Relaxed structures from a DFT study of Ga on Al's site near the interface of amorphous Al2O3 on amorphous In3GaZn2O8

They can include metastable forms and reference structures, such as a clean host or a free molecule. Learned potentials proposed many of the starting structures, and made any amorphous part.

A periodic cell (Al51Ga11In30O158Zn20), relaxed in r2SCAN:
270
Lattice="11 0 0 0 11 0 0 0 26.1985" pbc="T T T"
O 7.549 9.484 0.218
In 8.276 3.524 0.299
In 2.505 3.857 0.549
O 5.631 7.107 0.55
O 10.943 10.546 0.728
Zn 3.492 0.437 0.781
Zn 7.091 0.217 1.042
O 9.321 5.149 1.028
Ga 5.757 5.233 1.031
O 5.986 3.184 1.12
In 3.585 7.48 1.126
O 1.418 7.73 1.147
In 9.384 9.169 1.122
O 3.88 5.233 1.401
In 0.069 6.171 1.588
O 9.166 2.296 1.714
Zn 10.973 2.815 1.73
O 3.24 9.725 1.701
Zn 1.292 9.616 1.805
O 3.27 2.149 1.881
O 1.096 4.29 2.245
O 5.772 0.147 2.473
O 9.421 7.539 2.452
O 0.815 1.177 2.567
O 8.673 10.626 2.563
O 6.534 5.643 2.742
Zn 8.447 5.735 2.691
In 5.291 2.175 2.787
Ga 10.301 0.28 3.233
O 3.983 7.313 3.186
Zn 4.086 5.225 3.406
Ga 2.327 1.698 3.476
In 4.271 9.588 3.543
Zn 8.808 2.796 3.561
O 0.176 9.602 3.557
O 0.558 6.676 3.713
O 7.104 2.035 3.933
O 9.463 4.562 4.012
O 4.667 3.577 4.199
Ga 10.135 7.871 4.179
O 6.116 8.98 4.21
In 7.237 10.755 4.228
O 3.496 0.488 4.269
Zn 2.345 7.235 4.321
In 0.659 4.574 4.364
O 9.932 1.491 4.555
In 6.381 6.944 4.556
O 1.746 2.727 4.901
O 2.66 5.399 4.853
O 8.51 7.196 5.044
O 2.928 8.855 5.203
Zn 1.134 9.641 5.292
In 6.281 2.934 5.637
O 6.826 5.056 5.674
O 8.727 10.181 5.68
O 10.819 8.245 5.929
O 6.269 0.56 5.99
Zn 4.248 0.574 6.055
In 8.934 5.055 6.069
In 3.133 3.995 6.23
O 0.088 4.941 6.337
O 5.14 7.003 6.279
In 9.18 1.075 6.464
Zn 1.179 1.673 6.511
O 4.479 2.45 6.614
O 8.121 2.999 6.723
O 1.17 10.741 6.841
In 8.827 8.46 6.913
Zn 0.362 6.677 7.057
In 3.875 8.339 7.124
Zn 5.857 5.555 7.325
O 10.606 2.071 7.49
O 4.266 10.374 7.622
O 2.111 2.907 7.741
O 9.341 6.491 7.669
O 1.787 7.828 7.853
In 6.412 10.81 7.998
O 4.167 4.781 8.082
O 7.13 8.793 8.085
Ga 0.923 9.532 8.182
O 8.352 0.599 8.369
In 3.985 2.593 8.706
In 7.786 2.803 8.834
O 10.171 9.208 8.801
O 5.942 1.763 8.889
O 6.829 4.856 8.901
In 0.375 3.078 9.094
Zn 8.624 5.64 9.261
O 4.343 8.106 9.266
O 9.438 3.891 9.695
Zn 2.307 7.537 9.801
O 1.782 9.716 9.821
In 3.916 10.165 9.877
O 3.226 1.139 10.012
In 6.56 8.254 10.031
In 9.27 0.079 10.145
In 4.851 5.213 10.058
O 6.032 10.312 10.228
Ga 10.181 8.078 10.339
O 10.819 1.4 10.378
O 1.851 3.754 10.384
O 8.52 7.236 10.428
O 0.558 6.932 10.603
Zn 1.453 0.477 10.666
O 4.647 3.263 10.719
Zn 5.969 1.619 10.904
O 7.959 1.67 10.861
O 3.218 6.316 11.044
O 6.034 6.498 11.165
O 9.875 9.538 11.521
Ga 3.009 2.74 11.554
In 9.271 2.926 11.826
In 1.45 5.316 11.834
O 3.717 9.534 12.007
Zn 7.911 6.348 12.127
O 2.09 1.293 12.322
In 4.491 7.483 12.285
O 10.871 3.993 12.405
O 7.967 4.496 12.573
O 6.267 8.607 12.599
O 5.294 1.25 12.681
O 2.906 4.07 12.843
Zn 5.51 10.368 12.759
O 10.021 1.396 13.309
Ga 9.927 8.959 13.291
O 8.701 7.558 13.479
Ga 0.84 1.424 13.617
In 2.455 9.447 13.643
O 0.625 8.359 13.731
O 0.922 5.647 14.008
O 3.419 7.502 13.998
Al 10.975 4.2 14.133
Ga 5.878 2.052 14.202
O 5.689 3.896 14.235
Al 7.546 4.189 14.26
Zn 3.861 4.499 14.343
O 7.691 2.389 14.476
In 7.125 8.489 14.544
O 1.321 10.931 14.581
O 6.329 10.422 14.651
O 0.938 2.866 14.753
O 9.413 9.907 14.815
Al 0.757 7.066 14.946
O 9.45 4.475 14.984
In 9.138 1.059 15.215
O 7.288 5.674 15.336
O 3.068 9.353 15.711
Al 3.65 7.607 15.846
O 5.235 1.545 15.924
O 4.054 5.734 15.902
Al 8.979 5.928 15.932
O 10.211 7.22 15.852
O 5.628 7.649 15.918
O 1.931 6.855 16.218
Al 6.134 0.031 16.269
O 3.001 3.491 16.314
Al 9.768 8.929 16.293
Al 1.827 10.492 16.267
Al 5.78 5.814 16.374
Al 1.235 2.614 16.514
O 8.082 8.441 16.598
O 10.393 2.028 16.705
Al 2.381 5.163 16.699
O 7.811 0.361 16.787
O 2.057 1.104 16.893
O 0.292 9.683 16.928
Al 4.53 2.828 16.973
O 0.639 4.286 17.067
O 5.734 4.143 17.223
Al 9.778 3.539 17.42
O 5.503 9.816 17.384
O 8.883 5.112 17.504
Al 6.548 8.25 17.469
O 8.037 2.831 17.838
O 6.629 6.379 17.947
O 3.878 7.719 17.861
Al 7.27 4.408 18.101
O 2.605 10.207 18.22
Al 7.903 1.173 18.353
Al 4.11 9.371 18.359
O 4.202 1.978 18.473
O 2.553 5.274 18.459
Al 2.527 1.084 18.725
Al 0.844 9.574 18.663
O 1.429 2.551 18.815
Al 2.728 6.936 18.944
Al 1.105 4.342 19.081
O 1.315 7.935 19.109
O 6.466 0.553 19.206
O 10.17 3.457 19.22
O 6.855 8.528 19.23
O 10.156 9.06 19.272
O 9.324 0.838 19.366
O 0.799 0.192 19.513
Al 10.876 1.822 19.531
O 0.015 5.7 19.47
Al 7.217 6.794 19.662
O 7.507 4.692 19.861
Al 10.664 7.401 19.883
Al 5.053 1.478 19.982
Al 9.417 5.003 20.008
O 8.917 6.78 20.052
O 4.57 9.326 20.146
Al 6.393 9.954 20.313
Al 9.481 10.314 20.278
O 3.341 0.817 20.433
O 3.437 6.772 20.555
O 5.931 6.346 20.821
O 1.801 4.297 20.918
O 5.926 2.781 20.952
O 7.976 10.216 21.103
O 0.419 1.879 21.26
Al 6.125 4.6 21.282
Al 4.869 7.726 21.297
Al 0.981 0.139 21.393
O 5.551 0.309 21.45
O 2.063 9.709 21.406
Al 3.766 10.383 21.536
Al 2.966 5.449 21.614
O 0.194 7.366 21.579
O 9.773 4.646 21.733
O 10.435 10.337 21.723
O 6.243 8.711 21.958
Al 1.347 3.055 22.113
O 4.356 4.483 22.152
Al 6.448 1.651 22.286
Al 1.738 8.123 22.32
Al 0.189 5.74 22.481
O 3.682 8.348 22.552
Al 7.618 9.495 22.668
O 8.149 2.093 22.758
O 7.192 4.727 22.776
O 1.98 6.309 22.794
Al 8.733 3.814 22.904
O 2.723 2.363 23.04
O 1.069 0.278 23.226
O 0.689 4.087 23.332
O 3.908 10.886 23.369
Al 4.118 3.342 23.495
O 9.084 8.968 23.524
Al 10.664 10.05 23.469
O 5.575 2.334 23.694
O 7.028 10.942 23.666
O 5.152 6.419 23.796
Al 2.528 0.809 23.931
O 0.843 8.676 23.864
O 10.26 6.071 23.97
Al 4.233 7.806 24.128
Al 6.641 5.71 24.169
Al 8.347 1.115 24.278
Al 5.343 10.742 24.409
Al 9.338 7.46 24.456
O 9.936 0.407 24.611
O 9.291 3.658 24.584
O 7.627 7.096 24.766
O 5.371 9.03 24.82
Al 10.937 4.354 24.897
O 3.988 3.416 25.274
O 2.986 7.636 25.311
Ga 1.121 7.495 25.386
O 2.088 0.675 25.609
Al 5.635 2.523 25.609
O 6.599 4.611 25.551
O 7.446 1.703 25.685
O 5.063 0.762 25.827
Al 0.314 0.886 25.795
Al 6.595 8.178 25.788
O 0.464 2.75 25.949
O 1.039 5.442 25.869
O 10.241 7.831 25.91

A periodic cell (Al51Ga11In30O158Zn20, charge -1, net moment 1 μB), relaxed in r2SCAN:
270
Lattice="11 0 0 0 11 0 0 0 26.1985" pbc="T T T"
O 7.539 9.489 0.235
O 0.278 10.112 0.253
In 8.224 3.527 0.414
In 2.554 3.762 0.649
O 5.552 7.162 0.596
Zn 3.592 0.347 0.775
Zn 6.939 0.25 0.813
O 9.213 5.192 1.007
Ga 5.735 5.276 1.045
O 5.973 3.193 1.139
In 3.485 7.46 1.121
In 9.384 9.118 1.104
O 1.33 7.72 1.209
O 3.86 5.226 1.415
In 0.084 6.019 1.442
Zn 0.047 2.42 1.637
O 9.177 2.245 1.708
O 3.269 9.679 1.736
O 3.281 2.043 1.902
Zn 1.334 9.728 1.975
O 1.029 3.992 2.264
O 5.846 0.123 2.413
O 9.447 7.495 2.422
O 0.859 0.799 2.577
O 8.845 10.534 2.586
O 6.523 5.635 2.747
Zn 8.456 5.735 2.729
In 5.329 2.125 2.794
O 3.943 7.266 3.178
Zn 4.142 5.198 3.43
Ga 10.32 0.094 3.533
Ga 2.341 1.549 3.479
Zn 8.866 2.732 3.541
O 0.568 6.512 3.631
O 0.24 9.443 3.645
In 4.277 9.463 3.583
O 7.158 1.972 3.942
O 9.44 4.511 4.017
Ga 10.194 7.736 4.14
O 4.713 3.527 4.198
O 6.159 8.927 4.189
In 7.261 10.708 4.158
O 3.56 0.386 4.272
In 0.648 4.436 4.328
Zn 2.314 7.127 4.311
O 10.044 1.518 4.615
In 6.418 6.895 4.587
O 2.66 5.291 4.822
O 1.772 2.586 4.892
O 8.543 7.134 5.027
O 2.951 8.725 5.233
Zn 1.182 9.494 5.392
In 6.311 2.882 5.636
O 8.852 10.167 5.577
O 6.847 5 5.687
O 10.854 8.1 5.918
O 6.337 0.49 5.99
Zn 4.303 0.506 6.059
In 8.958 4.997 6.074
In 3.139 3.912 6.215
O 0.111 4.843 6.321
O 5.163 6.947 6.289
In 9.16 1.049 6.484
Zn 1.186 1.591 6.528
O 4.506 2.383 6.615
O 8.137 2.959 6.753
In 8.88 8.419 6.868
O 1.203 10.659 6.88
Zn 0.389 6.568 7.089
In 3.884 8.262 7.153
Zn 5.87 5.492 7.333
O 10.625 1.96 7.538
O 4.291 10.312 7.632
O 2.119 2.85 7.745
O 9.366 6.433 7.671
O 1.788 7.758 7.897
O 7.169 8.748 8.023
In 6.426 10.762 8.014
O 4.174 4.723 8.085
Ga 0.935 9.472 8.233
O 8.354 0.56 8.392
In 3.996 2.55 8.706
O 10.178 9.157 8.813
O 5.944 1.715 8.915
In 7.784 2.774 8.86
O 6.835 4.822 8.928
In 0.378 3.032 9.101
Zn 8.64 5.604 9.265
O 4.369 8.04 9.279
O 9.45 3.858 9.726
Zn 2.294 7.492 9.839
O 1.803 9.665 9.864
In 3.937 10.127 9.881
O 3.229 1.103 10.021
In 6.57 8.178 9.959
In 4.839 5.202 10.06
In 9.26 0.06 10.182
O 6.059 10.231 10.232
O 10.82 1.375 10.426
O 1.821 3.73 10.416
O 8.518 7.193 10.442
Ga 10.173 8.044 10.358
Zn 1.457 0.442 10.675
O 4.637 3.247 10.729
O 0.548 6.9 10.656
Zn 5.963 1.639 10.923
O 7.953 1.673 10.892
O 3.213 6.289 11.081
O 6.034 6.474 11.19
O 9.875 9.506 11.545
Ga 3.001 2.721 11.557
In 9.274 2.932 11.848
In 1.436 5.291 11.873
O 3.736 9.525 12.014
Zn 7.889 6.353 12.159
O 2.098 1.268 12.336
In 4.497 7.471 12.302
O 10.835 4.024 12.492
O 5.296 1.228 12.688
O 8 4.51 12.664
O 6.265 8.576 12.666
Zn 5.536 10.347 12.735
O 2.891 4.04 12.86
O 10.02 1.394 13.323
Ga 9.929 8.934 13.31
O 8.709 7.533 13.529
Ga 0.84 1.426 13.62
In 2.457 9.461 13.638
O 0.63 8.356 13.753
O 3.402 7.526 14.008
O 0.945 5.632 14.094
Ga 5.887 2.01 14.211
Al 10.974 4.202 14.221
O 5.666 3.863 14.26
Al 7.49 4.174 14.309
Zn 3.833 4.456 14.371
O 7.693 2.388 14.508
In 7.141 8.525 14.568
O 1.303 10.926 14.583
O 6.352 10.469 14.663
O 0.944 2.849 14.773
O 9.399 9.899 14.828
Al 0.762 7.082 14.978
In 9.159 1.059 15.226
O 9.498 4.432 15.203
O 7.288 5.656 15.381
O 3.082 9.389 15.72
Al 3.647 7.637 15.844
O 5.241 1.559 15.945
O 4.043 5.762 15.889
O 10.219 7.242 15.888
O 5.626 7.671 15.923
Al 8.962 5.982 15.997
Al 6.149 0.056 16.289
O 3.01 3.522 16.295
O 1.934 6.909 16.253
Al 9.765 8.948 16.318
Al 1.828 10.514 16.264
Al 5.757 5.844 16.388
Al 1.243 2.631 16.538
O 8.082 8.427 16.625
O 10.403 2.039 16.725
Al 2.377 5.197 16.682
O 7.835 0.373 16.797
O 2.083 1.127 16.876
O 0.287 9.719 16.934
Al 4.534 2.861 16.961
O 0.656 4.33 17.026
O 5.716 4.181 17.233
Al 9.771 3.618 17.298
O 5.498 9.84 17.386
Al 6.528 8.267 17.48
O 8.878 5.201 17.594
O 8.03 2.899 17.775
O 3.868 7.75 17.863
O 6.592 6.413 17.963
Al 7.249 4.459 18.113
O 2.588 10.253 18.225
Al 7.905 1.25 18.326
Al 4.085 9.406 18.335
O 2.546 5.309 18.441
O 4.195 2.036 18.462
Al 2.534 1.133 18.711
Al 0.828 9.635 18.668
O 1.428 2.591 18.764
Al 2.693 6.974 18.928
Al 1.083 4.391 19.049
O 10.191 3.517 19.131
O 6.457 0.633 19.154
O 1.312 8.015 19.151
O 6.808 8.564 19.237
O 10.134 9.119 19.261
O 9.306 0.91 19.355
O 0.027 5.782 19.42
O 0.776 0.236 19.527
Al 10.865 1.879 19.486
Al 7.187 6.831 19.684
O 7.469 4.754 19.866
Al 9.415 5.058 19.898
Al 10.638 7.46 19.887
Al 5.059 1.571 19.97
O 8.899 6.832 20.018
O 4.513 9.389 20.128
Al 9.448 10.38 20.247
Al 6.356 10.022 20.273
O 3.318 0.912 20.41
O 3.399 6.813 20.54
O 1.804 4.334 20.883
O 5.9 6.417 20.857
O 5.895 2.856 20.965
O 7.943 10.243 21.061
O 0.414 1.934 21.236
Al 6.112 4.66 21.305
Al 4.801 7.794 21.284
Al 0.933 0.223 21.433
O 5.539 0.39 21.374
O 2.046 9.844 21.514
Al 3.765 10.504 21.476
O 9.814 4.66 21.593
Al 2.913 5.516 21.621
O 0.122 7.453 21.598
O 10.387 10.44 21.713
O 6.143 8.809 21.956
Al 1.333 3.12 22.073
O 4.327 4.586 22.182
Al 6.486 1.695 22.304
Al 1.675 8.174 22.351
Al 0.077 5.781 22.494
O 3.596 8.306 22.569
Al 7.519 9.604 22.65
O 8.148 2.311 22.678
O 7.159 4.871 22.81
O 1.857 6.325 22.783
Al 8.8 4.12 22.948
O 2.721 2.433 23
O 0.596 4.068 23.321
O 3.943 10.933 23.288
O 0.98 0.44 23.407
Al 10.419 10.043 23.411
O 6.981 0.108 23.546
Al 4.107 3.419 23.502
O 8.946 8.935 23.461
O 5.554 2.409 23.675
O 9.776 5.916 23.733
O 0.704 8.83 23.802
Al 2.608 0.875 23.875
O 4.974 6.432 24.022
Al 6.519 5.765 24.22
Al 4.132 7.905 24.185
Al 8.536 1.557 24.262
Al 5.375 10.812 24.343
Al 9.198 7.403 24.399
O 9.805 0.352 24.557
O 9.313 3.379 24.588
O 7.505 7.129 24.817
O 5.362 9.102 24.793
Al 0.044 3.864 24.963
O 3.971 3.4 25.285
Al 0.489 0.619 25.382
O 2.844 8.01 25.354
O 2.307 0.598 25.549
O 7.432 1.797 25.641
Al 5.652 2.596 25.582
O 6.554 4.609 25.559
Ga 0.998 8.394 25.616
O 5.15 0.775 25.817
O 10.171 7.765 25.815
Al 6.519 8.225 25.821
O 0.429 2.345 25.858
O 0.989 4.972 25.96

A periodic cell (Al51Ga11In30O158Zn20), relaxed in r2SCAN:
270
Lattice="11 0 0 0 11 0 0 0 26.1985" pbc="T T T"
O 7.54 9.487 0.251
O 0.283 10.119 0.266
In 8.251 3.52 0.395
In 2.558 3.769 0.644
O 5.569 7.16 0.615
Zn 6.923 0.244 0.812
Zn 3.593 0.352 0.774
O 9.22 5.187 1.023
Ga 5.747 5.273 1.05
In 3.501 7.461 1.123
In 9.389 9.129 1.106
O 5.98 3.2 1.15
O 1.347 7.725 1.22
O 3.869 5.227 1.423
In 0.084 6.037 1.431
Zn 0.057 2.433 1.63
O 9.189 2.246 1.712
O 3.278 9.687 1.744
O 3.293 2.05 1.908
Zn 1.343 9.732 1.973
O 1.041 3.997 2.271
O 5.849 0.121 2.433
O 9.449 7.501 2.427
O 0.87 0.81 2.578
O 8.851 10.535 2.597
Zn 8.46 5.737 2.731
In 5.337 2.13 2.796
O 6.527 5.639 2.765
O 3.961 7.272 3.183
Zn 4.143 5.196 3.428
Ga 10.333 0.109 3.52
Ga 2.349 1.561 3.477
Zn 8.874 2.741 3.536
O 0.574 6.523 3.635
O 0.247 9.455 3.644
In 4.292 9.476 3.578
O 7.166 1.98 3.942
O 9.446 4.516 4.024
Ga 10.198 7.746 4.138
O 4.716 3.529 4.206
O 6.161 8.938 4.216
In 7.272 10.714 4.161
O 3.56 0.393 4.277
In 0.655 4.449 4.325
Zn 2.323 7.135 4.296
O 10.047 1.52 4.615
In 6.42 6.902 4.583
O 2.669 5.302 4.828
O 1.778 2.596 4.89
O 8.545 7.142 5.029
O 2.956 8.732 5.226
Zn 1.188 9.502 5.384
In 6.321 2.89 5.633
O 8.849 10.173 5.589
O 6.855 5.007 5.689
O 10.854 8.113 5.915
O 6.345 0.504 5.988
Zn 4.312 0.519 6.054
In 8.966 5.005 6.073
In 3.149 3.91 6.205
O 0.12 4.855 6.318
O 5.165 6.946 6.284
In 9.17 1.056 6.482
Zn 1.187 1.602 6.522
O 4.52 2.393 6.617
O 8.141 2.964 6.751
In 8.884 8.423 6.865
O 1.202 10.671 6.869
Zn 0.397 6.58 7.076
In 3.893 8.271 7.136
Zn 5.871 5.492 7.328
O 10.628 1.986 7.528
O 4.3 10.316 7.615
O 2.129 2.853 7.736
O 9.373 6.438 7.667
O 1.797 7.772 7.876
O 7.171 8.748 8.011
In 6.435 10.767 8.003
O 4.178 4.733 8.082
Ga 0.942 9.482 8.22
O 8.365 0.557 8.384
In 4.002 2.559 8.706
O 10.186 9.166 8.795
O 5.954 1.722 8.908
In 7.789 2.779 8.855
O 6.839 4.828 8.921
In 0.39 3.036 9.102
Zn 8.646 5.606 9.261
O 4.375 8.051 9.255
O 9.454 3.858 9.707
Zn 2.298 7.51 9.822
O 1.814 9.666 9.848
In 6.573 8.187 9.948
In 3.951 10.127 9.871
O 3.253 1.095 10.004
In 4.839 5.206 10.058
In 9.281 0.074 10.167
O 6.073 10.236 10.199
Ga 10.172 8.055 10.341
O 10.852 1.364 10.395
O 1.848 3.745 10.392
O 8.517 7.208 10.418
O 0.545 6.909 10.618
Zn 1.49 0.449 10.669
O 4.645 3.252 10.721
Zn 5.969 1.626 10.914
O 7.964 1.668 10.872
O 3.217 6.311 11.06
O 6.03 6.495 11.163
O 9.865 9.52 11.517
Ga 3.012 2.749 11.564
In 9.256 2.942 11.847
In 1.442 5.312 11.848
O 3.737 9.54 12.004
Zn 7.892 6.374 12.142
O 2.108 1.295 12.324
In 4.497 7.484 12.296
O 10.854 4.012 12.429
O 7.97 4.521 12.596
O 5.306 1.241 12.678
O 6.262 8.588 12.651
O 2.907 4.079 12.847
Zn 5.522 10.358 12.774
O 10.019 1.397 13.295
Ga 9.925 8.965 13.294
O 8.707 7.562 13.493
Ga 0.838 1.443 13.601
In 2.459 9.476 13.636
O 0.628 8.381 13.723
O 0.921 5.664 14.026
O 3.404 7.538 13.999
Ga 5.89 2.056 14.193
O 5.683 3.902 14.235
Al 10.964 4.225 14.157
Al 7.53 4.21 14.277
Zn 3.848 4.49 14.364
O 7.7 2.41 14.464
In 7.136 8.517 14.565
O 1.312 10.951 14.572
O 0.933 2.88 14.738
O 6.345 10.46 14.658
O 9.404 9.921 14.814
Al 0.754 7.097 14.944
O 9.45 4.49 15.042
In 9.146 1.077 15.207
O 7.28 5.704 15.343
O 3.07 9.397 15.712
Al 3.641 7.647 15.843
O 5.24 1.578 15.918
O 4.045 5.776 15.891
Al 8.968 5.978 15.947
O 10.21 7.258 15.854
O 5.619 7.69 15.923
O 1.923 6.904 16.22
Al 6.14 0.069 16.276
O 3.004 3.535 16.28
Al 9.763 8.963 16.304
Al 1.822 10.532 16.262
Al 5.766 5.86 16.376
Al 1.228 2.65 16.499
O 8.077 8.463 16.614
O 10.388 2.064 16.691
Al 2.371 5.205 16.682
O 7.824 0.398 16.782
O 2.06 1.15 16.874
Al 4.535 2.876 16.946
O 0.283 9.731 16.929
O 0.641 4.33 17.026
O 5.729 4.19 17.21
Al 9.771 3.595 17.371
O 5.492 9.857 17.383
O 8.88 5.178 17.529
Al 6.53 8.286 17.476
O 8.031 2.897 17.808
O 3.855 7.764 17.856
O 6.607 6.423 17.953
Al 7.256 4.468 18.103
O 2.585 10.27 18.213
Al 7.905 1.242 18.331
Al 4.082 9.419 18.336
O 4.2 2.047 18.447
O 2.541 5.319 18.439
Al 2.535 1.15 18.705
Al 0.825 9.64 18.665
O 1.422 2.596 18.794
Al 2.697 6.981 18.934
Al 1.093 4.394 19.067
O 1.315 8.02 19.15
O 6.458 0.63 19.161
O 10.185 3.514 19.17
O 6.81 8.572 19.235
O 10.137 9.118 19.264
O 9.314 0.906 19.355
O 0.023 5.777 19.431
O 0.778 0.233 19.545
Al 10.873 1.876 19.521
Al 7.194 6.838 19.678
O 7.482 4.767 19.859
Al 9.418 5.062 19.942
Al 10.646 7.462 19.893
Al 5.062 1.579 19.96
O 8.905 6.836 20.026
O 4.516 9.396 20.131
Al 6.362 10.028 20.278
Al 9.456 10.377 20.253
O 3.333 0.919 20.399
O 3.406 6.816 20.541
O 1.815 4.339 20.892
O 5.909 6.426 20.856
O 5.897 2.868 20.957
O 7.95 10.245 21.066
O 0.419 1.93 21.264
Al 6.116 4.671 21.306
Al 4.806 7.802 21.282
Al 0.936 0.217 21.447
O 5.547 0.401 21.383
O 2.061 9.851 21.531
Al 3.776 10.519 21.477
O 9.817 4.661 21.626
Al 2.922 5.522 21.631
O 0.137 7.45 21.603
O 10.391 10.433 21.724
O 6.146 8.818 21.961
Al 1.35 3.121 22.082
O 4.337 4.594 22.193
Al 6.48 1.714 22.292
Al 1.687 8.173 22.36
Al 0.092 5.783 22.518
O 3.606 8.298 22.575
O 8.147 2.299 22.68
Al 7.531 9.599 22.653
O 7.167 4.866 22.814
O 1.871 6.329 22.797
O 2.735 2.426 23.005
Al 8.794 4.085 22.955
O 0.621 4.07 23.33
O 3.954 10.932 23.296
O 0.982 0.434 23.428
Al 10.426 10.036 23.421
Al 4.113 3.421 23.508
O 8.953 8.928 23.473
O 7.009 0.108 23.569
O 5.562 2.409 23.681
O 9.818 5.921 23.773
O 0.711 8.824 23.813
Al 2.615 0.869 23.882
O 4.988 6.43 24.052
Al 6.534 5.761 24.227
Al 4.144 7.904 24.19
Al 8.495 1.495 24.253
Al 5.386 10.811 24.348
Al 9.215 7.402 24.417
O 9.803 0.339 24.569
O 9.315 3.376 24.591
O 7.522 7.121 24.832
O 5.376 9.102 24.8
Al 0.043 3.877 24.961
O 3.979 3.402 25.294
Al 0.49 0.626 25.38
O 2.858 8.018 25.365
O 2.31 0.604 25.559
Al 5.661 2.602 25.59
O 6.568 4.603 25.567
Ga 1.012 8.399 25.623
O 7.432 1.792 25.654
O 5.157 0.774 25.827
O 10.184 7.766 25.84
Al 6.529 8.219 25.825
O 0.438 2.356 25.861
O 0.993 4.977 25.97
